DFT results

## Cu2GaPSe4 (I-42m)
PBEsol results
volume per atom: 22.0 A^3/atom

## CdSc2Ag (P4/mmm)
PET-OMat-S (machine-learned potential) results
bulk modulus K: 70 GPa

## wurtzite GaN (P63mc)
r2SCAN results
calculated bandgap: 2.35 eV
experiment: band gap = 3.4 eV (hexagonal)

## HfIrCoAl (F-43m)
PBEsol results
lowest zone-center optical phonon frequency (negative if imaginary): 166.7 cm^-1

## MgTiO3 (C2/m)
r2SCAN results
remark: doubtful
effective mass of electrons: 1.58 mₑ

## ordered In0.25Ga0.25Al0.5N (C2/m)
HSE06 results
calculated bandgap: 3.36 eV

## BaSbO3 (R-3), under biaxial strain of -1.5% in the (11-20) plane
SevenNet-0 (machine-learned potential) results
strain-induced change in total energy: 4.176 meV atom⁻¹
mean in-plane stress σ∥ (positive = tensile): -2.858 GPa

## V2Rh (Fd-3m), lattice fixed to that of Fe2Rh
LDA results
electronic DOS in a window of about ±0.2 eV centered on the Fermi energy: 0.432 states/eV per atom